cerium disilicide (CeSi2) [I4_1/amd], germanium replacing silicon, 1 in 20 by HSE (remark: doubtful: it includes the strain energy of another functional's geometry) -> substitution energy 0.21 eV